DFT-r2SCAN run on ScZr₄As₅ (Immm) finished: calculated VBM–CBM gap = 0.00 eV
DFT-HSE06 run on Ag₂SbTe₂ (P-1) finished: calculated VBM–CBM gap = 0.33 eV
DFT-r2SCAN run on copper(I) hexafluoroarsenate (CuAsF₆) (P-31c) finished: calculated VBM–CBM gap = 0.15 eV
DFT-HSE06 run on Tl₂PbCuCl₆ (I4mm) finished: calculated VBM–CBM gap = 0.22 eV